{"compound": "Hf2SnPtS8", "space_group": "P2/m", "system": "As substituting for S (site 1 of 4), 6.25% As", "method": "PBE+D3(BJ)", "a-axis length [Å]": 6.250, "lattice parameter b [Å]": 3.613, "unit-cell parameter c [Å]": 10.91, "⟨d⟩ from the doped site to its 3 NNs [Å]": 2.695, "change in average atomic volume [%]": -2.152}
{"compound": "dicopper sulfate (Cu2SO4)", "space_group": "Fddd, #70", "system": "2D sheet, thickness 1 layer", "method": "r2SCAN+D3(BJ)", "average nearest-neighbor distance [Å]": 1.586, "vertical height h between the lowest and highest atoms [Å]": 1.766, "a-axis length [Å]": 4.377, "lattice parameter b [Å]": 10.64}
{"compound": "Nb3S4", "space_group": "P63/m, #176", "system": "neutral C interstitial (C_{i}), 28-site supercell", "method": "PBEsol", "electronic DOS in a window of about ±0.4 eV centered on the Fermi energy [states/eV per atom]": 0.318}
{"compound": "RuPtO4", "space_group": "Cmmm", "system": "(100) surface, 12.9 Å film", "method": "PBE", "average nearest-neighbor distance [Å]": 1.965, "slab thickness d between the centres of the outermost atoms [Å]": 12.22, "shortest nearest-neighbor distance [Å]": 1.875}
{"compound": "ordered MgSn0.5Si0.5N2", "space_group": "I-4, #82", "system": "(100) facet, 9.5 Å thick film", "method": "PET-OMat-S (machine-learned potential)", "E_surf [J m-2]": 2.65}
{"compound": "ordered Hf0.5Ti0.5O2", "space_group": "I-4m2, #119", "system": "(100) facet, 3.9 Å thick film", "method": "PBE", "calculated band gap [eV]": 3.63, "experiment": "Hf0.5Ti0.5O2 (orthorhombic, Pbcn): optical gap = 3.42 eV (film, annealed, indirect allowed transition, XPS Hf:Ti 0.38:0.62, optical absorption)"}
{"compound": "lithium iron arsenide (LiFeAs)", "space_group": "P4/nmm, #129", "system": "neutral H interstitial (H_{i}), relative to the pure elements, supercell of 24 atoms", "method": "SevenNet-l3i5 (machine-learned potential)", "remark": "doubtful: it relaxed to a cell whose proportions differ from the given one's by over 8%", "E_form [eV]": 0.60}
{"compound": "MoW2", "space_group": "I4/mmm, #139", "system": "(001) facet, 18.9 Å thick film", "method": "optB88-vdW", "work function [eV]": 4.40}
{"compound": "NiPdSi2", "space_group": "P21/m, #11", "method": "LDA", "electronic DOS in a window of about ±0.2 eV centered on the Fermi energy [states/eV per atom]": 0.302}
{"compound": "MoW2Ge2Si4", "space_group": "Fmm2, #42", "method": "optB86b-vdW", "electronic DOS in a window of about ±0.4 eV centered on the Fermi energy [states/eV per atom]": 0.160}
{"compound": "ordered Sc0.5In0.5N", "space_group": "Pmmn, #59", "method": "PBEsol", "formation energy per atom [eV atom⁻¹]": -0.94}
{"compound": "calcium difluoride (CaF2)", "space_group": "Fm-3m, #225", "system": "S atom occupying a F lattice site (S_{F}), 1/16 substitution", "method": "PBE", "M_tot per cell [μ_B]": 1, "highest spin moment of any atom [μ_B]": 0.577}